crystal; case; theory; remark; result
Hf0.5Zr0.5O2/SiO2 on Si(001); "O atom (bonded to 2 Si at 1.61 to 1.70 Å with an angle of 160°; 1.7 Å from the defect's centre; at the Si/SiO2 interface at the channel's lower face) at a Si dangling bond (backed by two Si and one O) (charge -1; 0.1 Å into the Si from the Si/SiO2 interface at the channel's lower face) in a stack"; HSE06 ΔSCF; "atoms' shifts narrowly missed their lab check; one small model of the interface"; core-level O 1s binding-energy shift (relative to the mean line inside the amorphous SiO2 on the channel's upper face without the defect) -2.30 eV
amorphous multicomponent oxide with In, Ga and Zn cations in a mole ratio of 5:1:6; metal with a share of the trapped electrons at an O vacancy (charge 0); LAK ΔSCF on r2SCAN geometries; "not checked against measurements; a learned potential made the glass; some sites may ionize in a larger cell; some sites include a lasting rearrangement of the glass"; "core-level In 3d binding-energy shift (relative to its element's mean in the defect-free film, highest of 26 sites where that is In) 0.16 eV; scatter (1σ) of the core-level In 3d binding-energy shift (over 26 sites where that is In) 0.28 eV; core-level In 3d binding-energy shift (relative to its element's mean in the defect-free film, mean over the 14 sites where it's bonded to 3 O) -0.34 eV; core-level In 3d binding-energy shift (relative to its element's mean in the defect-free film, mean over the 9 sites where it's bonded to 4 O) -0.34 eV; core-level In 3d binding-energy shift (relative to its element's mean in the defect-free film, mean over the 3 sites where it's bonded to 5 O) -0.18 eV; core-level Zn 2p binding-energy shift (relative to its element's mean in the defect-free film, mean over 9 sites where that is Zn) 0.04 eV"